Computed values

Crystal & Case & Functional & Result \\
\hline
Ni5 cluster on Rh(111) & lowest-energy flat-lying configuration & GGA-PBEsol & shortest Ni-Ni internuclear distance in the cluster 2.40 Å; distance to the nearest surface Rh atom 2.39 Å; Bader net charge on the supported cluster (positive = electron-deficient) 0.45 e; cluster net spin magnetic moment from Hirshfeld analysis 2.9 μB; cluster/support interaction energy with the isolated cluster kept at its adsorbed geometry (positive for attraction) 12.19 eV \\
a 3-atom Ni cluster on bare ZrN(100) & lowest flat-lying form & r²SCAN+rVV10 & shortest Ni-Ni internuclear distance in the cluster 2.42 Å; distance to the nearest surface N atom 1.85 Å; Bader net charge on the supported cluster (positive = electron-deficient) -0.90 e; cluster net spin magnetic moment from Hirshfeld analysis 0.0 μB; cluster/support interaction energy with the isolated cluster kept at its adsorbed geometry (positive for attraction) 7.56 eV \\
Ni6 cluster adsorbed on clean TiN(100) & lowest-energy flat-lying configuration & r²SCAN+rVV10 & shortest Ni-Ni internuclear distance in the cluster 2.40 Å; distance to the nearest surface N atom 1.83 Å; Bader net charge on the supported cluster (positive = electron-deficient) -0.48 e; cluster net spin magnetic moment from Hirshfeld analysis 0.0 μB; cluster/support interaction energy with the isolated cluster kept at its adsorbed geometry (positive for attraction) 10.96 eV \\
Ni5 cluster adsorbed on clean MgO(100) & lowest-energy non-flat-lying structure & r²SCAN+rVV10 & shortest Ni-Ni internuclear distance in the cluster 2.27 Å; distance to the nearest surface O atom 1.95 Å; Bader net charge on the supported cluster (positive = electron-deficient) -0.43 e; cluster net spin magnetic moment from Hirshfeld analysis 2.3 μB; cluster/support interaction energy with the isolated cluster kept at its adsorbed geometry (positive for attraction) 3.96 eV \\